Computed values

r²SCAN gives interfacial W at coincident Ru(0001)/TaN(0001) (WC type, Ta-terminated) (solute at its lowest-energy site, one per 1.01 nm², with TaN strained 2.2% and 2.2% to fit a 16:13 surface-cell match at 13.9° rotation) (remark: an idealized interface, with no sites tried inside the TaN) a shortest W-Ru distance from the solute of 2.61 Å, a Bader charge of the W solute of 0.91 e and a Voronoi volume of the W solute of 13.8 Å³.